Calculated properties

crystal & symmetry & case & theory & energy of substitution [eV] \\
\hline
calcium hydride fluoride (CaHF) & F-43m, #216 & Ba dopant on a Ca site (BaCa), 1 out of 8 & PBEsol & 0.94 \\